[r2SCAN] LuGaO3 (space group R32), on the lattice of ScGaO3: computed band gap = 4.3 eV
[HSE06] AlB2N3 (space group Cm), P = 16 GPa: computed band gap = 3.9 eV
[PET-OMAD-S+D3(BJ) (machine-learned potential)] BiSbSeTe2 (space group P2/m), [010] axis strained uniaxially by -1.5%: volume = 29 A^3/atom
[HSE06] half-Heusler TiPtSn (space group F-43m): computed lowest direct bandgap = 2.190 eV
[r²SCAN+D3(BJ)] CaAg2GeS4 (space group I222) (remark: without LO-TO splitting): highest Γ-point phonon frequency = 395 cm^-1
[r2SCAN] Ti3PtN (space group Pm-3m): volume = 14 A^3/atom
[PBEsol0] BeZnS2 (space group P3m1), under uniaxial strain of -3% in the [1-100] direction, other dimensions fixed: computed band gap = 4.5 eV
[PBEsol] V2W (space group I4/mmm): DOS near EF (about ±0.2 eV) = 1.169 states/eV per atom, mean carrier speed at the Fermi energy = 4.242 10⁵ m/s